DFT results

According to MS1, Ga substituting for Sn (site 1 of 3) in Ba2AgIn3Sn4 (C222) (1 in 12) (remark: doubtful: it includes the strain energy of another functional's geometry) has a substitution energy of -0.13 eV.
According to DFT (PBEsol), Fe_Ta (12-fold site) in tetragonal Ta3B2 (P4/mbm) (1 in 18) has a substitution energy of 0.53 eV.
According to r2SCAN meta-GGA, Cr_Si (site 3 of 3) in 6H-SiC (1 in 24) has a substitution energy of 2.43 eV.
According to mBEEF, Te_As (next to 3 Al and 1 In) in monoclinic ordered In0.5Al0.5As0.25Sb0.75 (Cm) (1 in 6) (remark: doubtful: it includes the strain energy of another functional's geometry) has a substitution energy of 0.43 eV.
At the PET-MAD-S 1.6 (machine-learned potential) level, Na substituting for K in Rb2KAg3Sb2 (R-3m) (1 in 4) shows a substitution energy of 0.76 eV.
At the rVV10 level, Se substituting for S (site 2 of 3) in PtTa2S6 (C2/m) (1 in 18) shows a substitution energy of 0.55 eV.
At the DFT (PBEsol) level, Mn_Ti in cubic ZrTiMoCu (F-43m) (1 in 8) (remark: doubtful) shows a substitution energy of 1.14 eV.
At the r2SCAN meta-GGA level, In substituting for Ag in AgSn5 (Fmmm) (1 in 4) (remark: doubtful: this method may have relaxed the cell to another structure than the given one) shows a substitution energy of -0.12 eV.
At the r2SCAN+SOC level, Zn_Ag (site 2 of 2) in 4H hexagonal Ag (1 in 36) (remark: doubtful) shows a substitution energy of -0.19 eV.
At the r2SCAN meta-GGA level, Pb_Al (next to 2 Al and 6 Au) in monoclinic La2Au7Al3 (P2/m) (1 in 6) shows a substitution energy of 0.89 eV.
According to MS0, Ga_V in trigonal VSnS2Se2 (P-3m1) (1 in 4) (remark: doubtful: it includes the strain energy of another functional's geometry) has a substitution energy of 1.70 eV.
At the r2SCAN+SOC level, Se_Te (4-fold site) in monoclinic Zr4BTe4 (C2/m) (1 in 12) (remark: doubtful: it includes the strain energy of another functional's geometry) shows a substitution energy of -0.84 eV.
At the DFT-LDA level, Co substituting for Ni (next to 3 Ga, 1 La, 3 Ni and 3 Y) in LaYNi4Ga2 (P-6m2) (1 in 16) (remark: doubtful: it includes the strain energy of another functional's geometry) shows a substitution energy of 0.56 eV.
According to r2SCAN+rVV10, Pt_Pd in monoclinic Sc3Pd2Zn7 (C2/m) (1 in 6) (remark: doubtful: it includes the strain energy of another functional's geometry) has a substitution energy of -0.37 eV.
At the PET-MAD-S 1.6 (machine-learned potential) level, Bi_Te (site 3 of 4) in monoclinic Cd3SeTe2 (Cm) (1 in 12) shows a substitution energy of 1.81 eV.
According to r2SCAN+SOC, In_Ge (site 1 of 2) in trigonal Pd2Ge (P31m) (1 in 9) (remark: doubtful: it includes the strain energy of another functional's geometry) has a substitution energy of 0.68 eV.